Computed values

| crystal | system | functional | remark | result |
|---|---|---|---|---|
| gaseous RuFCl3⁺ | doublet, cation of: trichlorofluororuthenium | ωB97X-D3(BJ) | - | zero-point energy E_ZP 0.177 eV; lowest harmonic vibrational frequency 81 cm-1; max. harmonic vib. freq. 774 cm-1 |
| gaseous CuCl(PF3)⁻ | doublet, anion of: chloro(trifluorophosphine)copper | ωB97X-D3(BJ) | - | zero-point energy E_ZP 0.250 eV; lowest harmonic vibrational frequency 64 cm-1; max. harmonic vib. freq. 800 cm-1 |
| gaseous MoO(Me-amd)2 | name: bis(N,N'-dimethylacetamidinato)oxomolybdenum | ωB97X-D3(BJ) | - | zero-point energy E_ZP 7.317 eV |
| gaseous ZnHI⁺ | doublet, cation of: hydridoiodozinc | ωB97X-D3(BJ) | - | zero-point energy E_ZP 0.179 eV |
| gaseous TaCl4(NEtMe)⁻ | doublet, anion of: tetrachloro(ethylmethylamido)tantalum | ωB97X-D3(BJ) | - | zero-point energy E_ZP 3.148 eV |
| gaseous OsCl | name: osmium monochloride | ωB97X-D3(BJ) | - | zero-point energy E_ZP 0.026 eV; vibrational constant ω_e 420 cm-1 |
| gaseous SiH2(NHtBu) | name: (tert-butylamido)dihydridosilicon | ωB97X-D3(BJ) | - | zero-point energy E_ZP 4.224 eV |
| gaseous Ti(OtBu)⁺ | triplet, rearranged, cation of: (tert-butoxo)titanium | ωB97X-D3(BJ) | - | zero-point energy E_ZP 3.436 eV |
| gaseous La(OMe)2⁻ | singlet, anion of: dimethoxolanthanum | ωB97X-D3(BJ) | - | zero-point energy E_ZP 2.191 eV |
| gaseous Al(CH2SiMe3)Cl2 | name: dichloro(trimethylsilylmethyl)aluminium | ωB97X-D3(BJ) | - | zero-point energy E_ZP 3.866 eV |
| gaseous InCl2(Me-amd) | name: dichloro(N,N'-dimethylacetamidinato)indium | ωB97X-D3(BJ) | - | zero-point energy E_ZP 3.662 eV |
| gaseous Cu(acac)(CO)⁻ | doublet, anion of: (acetylacetonato)(carbonyl)copper | ωB97X-D3(BJ) | the ion is at best metastable | zero-point energy E_ZP 3.215 eV |
| gaseous SiCl3(OAc)⁺ | doublet, cation of: (acetato)trichlorosilane | ωB97X-D3(BJ) | - | zero-point energy E_ZP 1.567 eV |
| gaseous FeCp2⁻ | quartet, anion of: bis(cyclopentadienyl)iron | ωB97X-D3(BJ) | the ion is at best metastable | zero-point energy E_ZP 4.462 eV |
| gaseous PN | name: phosphorus mononitride | ωB97X-D3(BJ) | - | zero-point energy E_ZP 0.091 eV; vibrational constant ω_e 1468 cm-1 |
| gaseous Ir(acac)⁻ | quartet, anion of: (acetylacetonato)iridium | ωB97X-D3(BJ) | a ground state's spin is unsure | zero-point energy E_ZP 3.011 eV |
| gaseous O2 | name: oxygen | ωB97X-D3(BJ) | - | zero-point energy E_ZP 0.107 eV; vibrational constant ω_e 1719 cm-1 |
| gaseous OsS3⁻ | doublet, anion of: osmium trisulfide | ωB97X-D3(BJ) | - | zero-point energy E_ZP 0.120 eV |
| gaseous Nb(vinyl)F4⁻ | doublet, anion of: tetrafluoro(vinyl)niobium | ωB97X-D3(BJ) | - | zero-point energy E_ZP 1.327 eV |
| gaseous Al(SH)⁺ | doublet, cation of: (sulfanyl)aluminium | ωB97X-D3(BJ) | - | zero-point energy E_ZP 0.237 eV |
| gaseous SnH3Me | name: trihydrido(methyl)tin | ωB97X-D3(BJ) | - | zero-point energy E_ZP 1.543 eV; lowest harmonic vibrational frequency 118 cm-1; max. harmonic vib. freq. 3171 cm-1 |
| gaseous NbF4(NHMe)⁺ | doublet, cation of: tetrafluoro(methylamido)niobium | ωB97X-D3(BJ) | the ion is at best metastable | zero-point energy E_ZP 1.692 eV |
| gaseous SnMeF2⁺ | singlet, cation of: difluoro(methyl)tin | ωB97X-D3(BJ) | - | zero-point energy E_ZP 1.105 eV; lowest harmonic vibrational frequency 75 cm-1; max. harmonic vib. freq. 3214 cm-1 |
| gaseous P2H4⁻ | doublet, anion of: diphosphane | ωB97X-D3(BJ) | the ion is at best metastable | zero-point energy E_ZP 0.851 eV; lowest harmonic vibrational frequency 54 cm-1; max. harmonic vib. freq. 2404 cm-1 |
| gaseous InCl(NMe2)2⁻ | doublet, anion of: chlorobis(dimethylamido)indium | ωB97X-D3(BJ) | - | zero-point energy E_ZP 4.414 eV |
| gaseous TiHCl⁺ | doublet, cation of: chlorohydridotitanium | ωB97X-D3(BJ) | - | zero-point energy E_ZP 0.175 eV |
| gaseous In(OAc)⁻ | doublet, anion of: (acetato)indium | ωB97X-D3(BJ) | - | zero-point energy E_ZP 1.361 eV; lowest harmonic vibrational frequency 36 cm-1; max. harmonic vib. freq. 3160 cm-1 |
| gaseous SBr2⁻ | doublet, anion of: sulfur dibromide | ωB97X-D3(BJ) | - | zero-point energy E_ZP 0.028 eV |
| gaseous WCl(NH2) | name: amidochlorotungsten | ωB97X-D3(BJ) | a ground state's spin is unsure | zero-point energy E_ZP 0.710 eV; lowest harmonic vibrational frequency 82 cm-1; max. harmonic vib. freq. 3618 cm-1 |
| gaseous Mo(NtBu)2(NH2)2⁻ | doublet, anion of: diamidobis(tert-butylimido)molybdenum | ωB97X-D3(BJ) | - | zero-point energy E_ZP 8.213 eV |
| gaseous SnMe3(iPr)⁺ | doublet, cation of: isopropyltrimethyltin | ωB97X-D3(BJ) | - | zero-point energy E_ZP 5.461 eV |
| gaseous Se(SiH3)2⁻ | doublet, anion of: bis(silyl)selenium | ωB97X-D3(BJ) | the ion is at best metastable | zero-point energy E_ZP 1.306 eV |